Simulation summary

## Rb2Sc2As2O (I4/mmm, #139)
r2SCAN+rVV10 results
Vzz at the Rb nucleus: 0.56 ×10²¹ V/m²
EFG asymmetry parameter η at the Rb site: 0.00
absolute value of the nuclear quadrupole coupling constant of rubidium: 1.82 MHz
highest ν_NQR(Rb): 0.908 MHz
Vzz at the Sc nucleus: 2.54 ×10²¹ V/m²
EFG asymmetry parameter η at the Sc site: 0.88

## Dy2Pd2In (P4/mbm, #127)
r2SCAN results
Vzz at the Pd nucleus: 12.1 ×10²¹ V/m²
EFG asymmetry parameter η at the Pd site: 0.30
absolute value of the nuclear quadrupole coupling constant of palladium: 193 MHz
highest ν_NQR(Pd): 57.0 MHz
Vzz at the In nucleus: 8.71 ×10²¹ V/m²
EFG asymmetry parameter η at the In site: 0.00

## TiFeAl5 (P4/mmm, #123)
r2SCAN results
Vzz at the Ti nucleus: -1.97 ×10²¹ V/m²
EFG asymmetry parameter η at the Ti site: 0.00
absolute value of the nuclear quadrupole coupling constant of titanium: 11.8 MHz
highest ν_NQR(Ti): 2.53 MHz
Vzz at the Fe nucleus: 2.61 ×10²¹ V/m²
EFG asymmetry parameter η at the Fe site: 0.00

## Ba3CaSn2O6 (P-3m1)
r2SCAN results
Vzz at the Ca nucleus: -1.22 ×10²¹ V/m²
EFG asymmetry parameter η at the Ca site: 0.00
absolute value of the nuclear quadrupole coupling constant of calcium: 1.21 MHz
highest ν_NQR(Ca): 0.259 MHz
Vzz at the Sn nucleus: -25.6 ×10²¹ V/m²
EFG asymmetry parameter η at the Sn site: 0.00